Simulation summary

| crystal | symmetry | functional | electron effective mass [m0] |
|---|---|---|---|
| Rb3NaAu2Sb2 | Pm | HSE06 | 0.31 |